Simulation summary

We ran SCAN on InAl₄P₄Sb in R3m (biaxial ε_∥ = +2%, (0001) plane) and found that its electron effective mass is 0.37 m_e.

When In3AlAs2Sb2 in P-4m2 (+3.6% uniaxial strain along [100]) is calculated with r2SCAN meta-GGA, the lattice constant c is 12.15 Å, the density is 5.208 g/cm³, the mean distance to the nearest neighbour is 2.673 Å, the shortest distance from In to its first shell of neighbours is 2.675 Å, the longest distance from In to its first shell of neighbours is 2.817 Å and the mean transverse strain is -1.019 %.

When SrMoS₃ in Pm3̄m (pressure: 3 GPa) is calculated with BEEF-vdW, the volume is 21.2 Å³/atom.

We ran PET-MAD-S 1.6 (machine-learned potential) on Ti5Te4 in I4/m (-3% uniaxial strain along [110]) and found that its energy relative to the unstrained cell is 6.827 meV/atom and its uniaxial stress, positive in tension is -3.323 GPa.

When Rb2TaBr6 in Fm-3m is calculated with SevenNet-l3i5 (machine-learned potential), the formation energy is -1.42 eV/atom.

When Hg6SSeTe4 in P3m1 is calculated with Stillinger-Weber (force field), the lowest optical phonon at the zone centre (negative if imaginary) is 19.26 cm⁻¹.

We ran r2SCAN meta-GGA on HfMo₇ in P4/mmm and found that its density is 10.90 g/cm³, its mean distance to the nearest neighbour is 2.748 Å, its lattice constant a is 4.499 Å, its lattice constant c is 6.396 Å and its mean distance from the Hf site to its 8 nearest neighbours is 2.785 Å.

When NbW₂Mo₈ in C2/m is calculated with r2SCAN meta-GGA, the density of states within about 0.4 eV of the Fermi level is 0.508 states/eV per atom.